Task: estimate the anisotropic Eliashberg theory in PBEsol result for RhH₂ (rhodium dihydride) (space group Fm-3m).
Answer: superconducting temperature by anisotropic Eliashberg theory 0.0 K

Q: What does anisotropic Eliashberg theory in PBEsol give for YC₄ (space group Cmcm)?
A: The superconducting temperature by anisotropic Eliashberg theory is 0.3 K.

Q: What does anisotropic Eliashberg theory in PBEsol give for SrLi₅ (space group P6/mmm)?
A: The superconducting temperature by anisotropic Eliashberg theory is 0.0 K.

Q: What does anisotropic Eliashberg theory in PBEsol give for Ti2ON (space group R-3m)?
A: The superconducting temperature by anisotropic Eliashberg theory is 3.5 K.